| crystal | symmetry | method | result | expt. |
|---|---|---|---|---|
| PbI2 | Pnma, orthorhombic | r2SCAN, of the electrons alone | birefringence Δn 0.236; index of refraction (n) 2.619 | PbI2 (P-3m1): refractive index = 2.7 |
| PtSi2 | Fm-3m, cubic | r2SCAN, from the optical spectrum | intraband plasma frequency 5.09 eV | - |
| Sc3CdN | Pm-3m | r2SCAN | theoretical density 4.91 g cm⁻³; energy relative to competing phases -99 meV/atom; cohesive energy per atom 4.71 eV per atom; density of states at the Fermi energy 0.16 per eV per atom | - |
| B2O3 | C2, monoclinic | r2SCAN+rVV10 | theoretical density 2.14 g cm⁻³; energy relative to competing phases 32 meV/atom; cohesive energy per atom 6.78 eV per atom | B2O3 (amorphous): density = 1.844 g/cm³ (291 to 298 K); B2O3 (phase not stated): cohesive energy = 754.43 kcal/mol (single crystal, atomization enthalpy at 298.15 K) |